Q: What does PET-OMat-S+D3(BJ) (machine-learned potential) give for Bi2SeSCl2 [Pmc21, No. 26]?
A: The bulk modulus B is 23 GPa.

Q: What does DFT-r2SCAN give for ZrSiGe [Pm, No. 6]?
A: The bulk modulus B is 123 GPa.

Task: estimate the SevenNet-l3i5 (machine-learned potential) result for Sr4PbSe5 [I4/m, No. 87].
Answer: bulk modulus B 41 GPa

Task: estimate the EAM (force field) result for TiCo2Al2 [R3m, No. 160] (remark: doubtful: it relaxed to a cell whose proportions differ from the given one's by over 8%).
Answer: bulk modulus B 107 GPa